| Formula | Case | Theory | Remark | Result |
|---|---|---|---|---|
| CHCHCHCHCHC* → CHCHCH* + CHCHC* on N/Ti-terminated TiN(100) | - | harmonic transition-state theory on r2SCAN+rVV10//rev-vdW-DF2 | the same calculation in rev-vdW-DF2 missed its lab check on barriers; the saddle has no imaginary mode on a rigid slab | log10 of the forward rate constant in s⁻¹ at 200 °C -6.6; log10 of the forward rate constant in s⁻¹ at 300 °C -3.3; log10 of the forward rate constant in s⁻¹ at 400 °C -0.9; log10 of the backward rate constant in site⁻¹ s⁻¹ at 300 °C and unit coverages 5.7 |
| CH3(a) → CH2(a) + H(a) on NiSi(111)-Ni/Si | - | harmonic transition-state theory on r2SCAN+rVV10//rev-vdW-DF2 | the same calculation in rev-vdW-DF2 missed its lab check on barriers | log10 of the forward rate constant in s⁻¹ at 200 °C -2.5; log10 of the forward rate constant in s⁻¹ at 300 °C 0.0; log10 of the forward rate constant in s⁻¹ at 400 °C 1.9; log10 of the backward rate constant in site⁻¹ s⁻¹ at 300 °C and unit coverages 0.9 |
| surface step CH2C(C)CC(CH)CH2* + O* → CH2C(C)CC(CH)CH* + OH* on the (10-15) face of ruthenium | - | harmonic transition-state theory on rev-vdW-DF2 | this method missed its lab check on barriers | lg(kf/s⁻¹) at 200 °C, site-normalised, unit coverages -4.4; lg(kf/s⁻¹) at 300 °C, site-normalised, unit coverages -1.4; lg(kf/s⁻¹) at 400 °C, site-normalised, unit coverages 0.8; log10 of the backward rate constant in site⁻¹ s⁻¹ at 300 °C and unit coverages 4.9 |
| the reaction CNH* → CN* + H* on Al-terminated θ-CuAl2(001) | - | harmonic transition-state theory on optB88-vdW//rev-vdW-DF2 | the same calculation in rev-vdW-DF2 missed its lab check on barriers; the surface itself rearranges | log10 of the forward rate constant in s⁻¹ at 200 °C 5.3; log10 of the forward rate constant in s⁻¹ at 300 °C 6.8; log10 of the forward rate constant in s⁻¹ at 400 °C 7.8; log10 of the backward rate constant in site⁻¹ s⁻¹ at 300 °C and unit coverages 4.7 |
| reaction Mo(CH3C(CH2)(CH3)N)((CH3)3CN)(N(CH3)2)2* → Mo((CH3)3CN)(N(CH3)2)2* + CH3C(CH2)(CH3)N* on Mo(111) | - | harmonic transition-state theory on rev-vdW-DF2 | this method missed its lab check on barriers; further bonds break past the saddle | log10 of the forward rate constant in s⁻¹ at 200 °C 10.6; log10 of the forward rate constant in s⁻¹ at 300 °C 11.0; log10 of the forward rate constant in s⁻¹ at 400 °C 11.3; log10 of the backward rate constant in site⁻¹ s⁻¹ at 300 °C and unit coverages -4.8 |
| the reaction Ru(CH2C(CH)CH2)(CO)3* → Ru(CO)3* + CH2C(CH)CH2* on Ru/Si-terminated CsCl-type RuSi(110) | - | harmonic transition-state theory on rev-vdW-DF2 | this method missed its lab check on barriers | log10 of the forward rate constant in s⁻¹ at 200 °C 3.6; log10 of the forward rate constant in s⁻¹ at 300 °C 5.3; log10 of the forward rate constant in s⁻¹ at 400 °C 6.4; log10 of the backward rate constant in site⁻¹ s⁻¹ at 300 °C and unit coverages 4.3 |
| the reaction H2* → 2 H* on W(110) | - | harmonic transition-state theory on r2SCAN+rVV10//rev-vdW-DF2 | the same calculation in rev-vdW-DF2 missed its lab check on barriers | log10 of the forward rate constant in s⁻¹ at 200 °C 13.0; log10 of the forward rate constant in s⁻¹ at 300 °C 13.1; log10 of the forward rate constant in s⁻¹ at 400 °C 13.1; log10 of the backward rate constant in site⁻¹ s⁻¹ at 300 °C and unit coverages 3.0; log₁₀ of the surface reaction probability per collision from the gas phase at 300 °C 0.0 |
| CH2OH* → CH2* + OH* on Si-terminated Mo5Si3(110) | - | harmonic transition-state theory on r2SCAN+rVV10//rev-vdW-DF2 | the same calculation in rev-vdW-DF2 missed its lab check on barriers | log10 of the forward rate constant in s⁻¹ at 200 °C 8.9; log10 of the forward rate constant in s⁻¹ at 300 °C 9.6; log10 of the forward rate constant in s⁻¹ at 400 °C 10.1; log10 of the backward rate constant in site⁻¹ s⁻¹ at 300 °C and unit coverages -3.2 |
| surface reaction NH3* → NH2* + H* on the Ni-terminated δ-Ni2Si(100) surface (axes b < a < c) | - | harmonic transition-state theory on r2SCAN+rVV10//rev-vdW-DF2 | the same calculation in rev-vdW-DF2 missed its lab check on barriers | log10 of the forward rate constant in s⁻¹ at 200 °C -2.6; log10 of the forward rate constant in s⁻¹ at 300 °C 0.0; log10 of the forward rate constant in s⁻¹ at 400 °C 1.7; log10 of the backward rate constant in site⁻¹ s⁻¹ at 300 °C and unit coverages 0.8; log₁₀ of the surface reaction probability per collision from the gas phase at 300 °C -4.0 |
| HCOOH(ads) → HCOO(ads) + H(ads) on Rh(111) at a C precoverage of 4.0 nm⁻² | slab cell with a surface area of 1.01 nm² | harmonic transition-state theory on optB88-vdW//rev-vdW-DF2 | the same calculation in rev-vdW-DF2 missed its lab check on clean surfaces' barriers | log10 of the forward rate constant in s⁻¹ at 200 °C 7.3; log10 of the forward rate constant in s⁻¹ at 300 °C 8.2; log10 of the forward rate constant in s⁻¹ at 400 °C 8.9; log10 of the backward rate constant in site⁻¹ s⁻¹ at 300 °C and unit coverages 6.3 |
| SiN(a) → N(a) + Si(a) on the TaSi2(10-12) surface terminated by Si | - | harmonic transition-state theory on rev-vdW-DF2 | this method missed its lab check on barriers | log10 of the forward rate constant in s⁻¹ at 200 °C 1.7; log10 of the forward rate constant in s⁻¹ at 300 °C 3.6; log10 of the forward rate constant in s⁻¹ at 400 °C 5.0 |
| the reaction CCC* → C2* + C* on Al/Sc-terminated Al3Sc(111) | - | harmonic transition-state theory on RPBE//rev-vdW-DF2 | - | log10 of the forward rate constant in s⁻¹ at 200 °C -1.6; log10 of the forward rate constant in s⁻¹ at 300 °C 1.0; log10 of the forward rate constant in s⁻¹ at 400 °C 2.8 |
| AlFI(a) → AlF(a) + I(a) on RhAl(110)-Al/Rh | - | harmonic transition-state theory on RPBE//rev-vdW-DF2 | a pose with a barely broken bond is lower; DFT didn't follow the whole path | log10 of the forward rate constant in s⁻¹ at 200 °C 12.0; log10 of the forward rate constant in s⁻¹ at 300 °C 12.0; log10 of the forward rate constant in s⁻¹ at 400 °C 12.1 |
| reaction Ni(Cp)* + H* → Ni* + CpH* on Si-terminated NiSi2(111) | - | harmonic transition-state theory on RPBE//rev-vdW-DF2 | the saddle is only one stage's, and another may be higher; DFT didn't follow the whole path | lg(kf/s⁻¹) at 200 °C, site-normalised, unit coverages -3.8; lg(kf/s⁻¹) at 300 °C, site-normalised, unit coverages -1.1; lg(kf/s⁻¹) at 400 °C, site-normalised, unit coverages 0.8; log10 of the backward rate constant in site⁻¹ s⁻¹ at 300 °C and unit coverages 0.1 |
| dissociation of BOC(CH3)(CHC(CH3)(O))* into acac* and B* on Ir(211) | acac: acetylacetonate | harmonic transition-state theory on optB88-vdW//rev-vdW-DF2 | the same calculation in rev-vdW-DF2 missed its lab check on barriers | log10 of the forward rate constant in s⁻¹ at 200 °C 1.4; log10 of the forward rate constant in s⁻¹ at 300 °C 3.5; log10 of the forward rate constant in s⁻¹ at 400 °C 4.9; log10 of the backward rate constant in site⁻¹ s⁻¹ at 300 °C and unit coverages 4.8 |
| SiClCH2CHCH2_ad → SiCH2CHCH2_ad + Cl_ad on IrSi (011) (Si-terminated, axes b < a < c) | - | harmonic transition-state theory on RPBE//rev-vdW-DF2 | the saddle has no imaginary mode on a rigid slab | log10 of the forward rate constant in s⁻¹ at 200 °C 8.6; log10 of the forward rate constant in s⁻¹ at 300 °C 9.3; log10 of the forward rate constant in s⁻¹ at 400 °C 9.7; log10 of the backward rate constant in site⁻¹ s⁻¹ at 300 °C and unit coverages 5.0 |